Computed values

DFT-PBEsol gives HfZrGe2O8 in I-4, No. 82 a lattice constant a of 4.860 Å, a c lattice constant of 10.50 Å, a crystallographic density D_x of 7.269 g cm⁻³, an average nearest-neighbor distance of 1.839 Å, a minimum first-shell distance around Hf of 2.125 Å and a d_max from Hf to its first coordination shell of 2.246 Å.